Calculated properties

We ran vdW-DF2 on the (110) surface plane of BaPt2Sb2 (C2/m, No. 12) (4.8 Å film) and found that its density of states within about 0.2 eV of the Fermi energy is 0.536 states/eV per atom.
We ran LDA on O_F (site 2 of 6) in a sheet of ZnBi2F12 (8.33% O) (remark: doubtful) and found that its E_vac − E_CBM is 9.48 eV.
We ran r²SCAN on the (11-20) surface plane of Ru3Pt2Ni (P3m1, No. 156) (8.1 Å film) and found that its surface formation energy is 2.68 J m⁻².
We ran r2SCAN+D4 on LaAg2Zn (R-3m) and found that its volume per atom is 22.3 A^3/atom.